Simulation summary

formula & symmetry & case & method & remark & result \\
\hline
HfPdSn & P6_3mc, #186 & zirconium incorporated on the hafnium sublattice (Zr_Hf), 1 in 12 & r2SCAN & - & substitution energy -0.4 eV \\
CaMgMo2O8 & P422, #89 & - & WC & - & formation energy -2.5 eV per atom \\
Ag2Ba2Sr & P4/mbm, #127 & neutral antisite strontium on the barium sublattice (Sr_Ba), 30-atom cell, from the pure elements & PBEsol & - & formation energy 0.0 eV \\
AlCoTi & I4mm, #107 & (1 0 0) surface, 5.6 Å film & PBEsol & - & surface energy 2.4 J/m² \\
CaLa3Pt2 & Pmc2_1, #26 & (1 1 0) surface, 13.0 Å film & vdW-DF-cx & doubtful: it includes the strain energy of another functional's geometry & surface energy 1.2 J/m² \\
GaReSi & P4/nmm, #129 & (1 1 0) surface, 9.0 Å film & r2SCAN & - & mean distance to the nearest neighbour 2.521 Å; distance between the film's outermost nuclei 7.075 Å; shortest distance between two atoms 2.440 Å \\
Mo4Nb3W & P4/mmm, #123 & neutral niobium vacancy (V_Nb) (site 1 of 2), 32-atom cell, from the pure elements & r2SCAN+SOC & doubtful: it includes the strain energy of another functional's geometry & formation energy 4.9 eV \\
Fe4Ni5 & I4/mmm, #139 & (1 0 0) surface, 11.3 Å film & PBEsol & - & density of states within about 0.2 eV of the Fermi level 1.092 states/eV per atom; spin polarisation near the Fermi level -66.81 %; largest spin moment on one atom 2.935 μB \\
C5Mo2Si2Ti & R3m, #160 & neutral molybdenum vacancy (V_Mo) (site 2 of 2), 40-atom cell & HSE06 & - & density of states within about 0.4 eV of the Fermi level 0.226 states/eV per atom \\
TaNbCAs & P63mc & W substituting for Ta, 1 in 8 & MS0 & - & density of states within about 0.4 eV of the Fermi level 0.341 states/eV per atom \\
Pb2Sn4Se5Te & P3m1 & Sb substituting for Sn (site 2 of 4), 1 in 12 & PET-OMat-S (machine-learned potential) & - & substitution energy 0.8 eV \\
orthorhombic perovskite GaO3Y & - & strontium incorporated on the yttrium sublattice (Sr_Y), 1 in 8 & r2SCAN+rVV10 & - & substitution energy 4.7 eV \\
Ge3SrZn4 & P4/mmm, #123 & neutral zinc self-interstitial (Zn_i), 32-atom cell, from the pure elements & AM05 & doubtful: it includes the strain energy of another functional's geometry & formation energy 0.7 eV \\
AgAu2 & I4/mmm, #139 & platinum incorporated on the silver sublattice (Pt_Ag), 1 in 9 & mBEEF & doubtful: it includes the strain energy of another functional's geometry & substitution energy 0.2 eV \\
BaK2S4Th & P2/m, #10 & chlorine incorporated on the sulfur sublattice (Cl_S) (next to 2 Ba, 3 K and 1 Th), 1 in 16 & PET-OMat-S (machine-learned potential) & - & substitution energy -0.6 eV \\
ordered Rb0.8K0.2H & R-3m, #166 & neutral hydrogen vacancy (V_H) (site 2 of 3), 40-atom cell & mBEEF & - & net spin moment of the cell 1 μB; largest spin moment on one atom 0.018 μB \\